At the r2SCAN+rVV10 level, Cd<sub>4</sub>KSb<sub>3</sub> [R-3m] shows a 3p orbital population per K atom (occupied states) of 6.0, an occupied K 3p band centre relative to E<sub>F</sub> of -14.76 eV, a 4d orbital population per Cd atom (occupied states) of 10, an occupied Cd 4d band centre relative to E<sub>F</sub> of -9.26 eV, a 5s orbital population per Sb atom (occupied states) of 1.8 and an occupied Sb 5s band centre relative to E<sub>F</sub> of -9.39 eV. According to r2SCAN+rVV10, C<sub>16</sub>H<sub>22</sub>Cl<sub>2</sub>N<sub>2</sub>O<sub>6</sub>PdS<sub>2</sub> [P-1] has a 3p orbital population per Cl atom (occupied states) of 5.5 and a DOS-weighted average of E − E<sub>VBM</sub> over occupied Cl 3p states of -1.65 eV. According to r2SCAN+rVV10, Ag<sub>2</sub>GeRb<sub>2</sub>Se<sub>4</sub> [Fddd] has a 4p orbital population per Ge atom (occupied states) of 2.3, a 4p orbital population per Se atom (occupied states) of 4.8 and a DOS-weighted average of E − E<sub>VBM</sub> over occupied Se 4p states of -1.93 eV. According to r²SCAN, Y2CoCu3Ga4 [P-4m2] has a 4d orbital population per Y atom (occupied states) of 2.1, an occupied Y 4d band centre relative to E<sub>F</sub> of -2.35 eV, a 3d orbital population per Co atom (occupied states) of 7.8, an occupied Co 3d band centre relative to E<sub>F</sub> of -2.07 eV, a 3d orbital population per Cu atom (occupied states) of 9.7 and an occupied Cu 3d band centre relative to E<sub>F</sub> of -3.48 eV.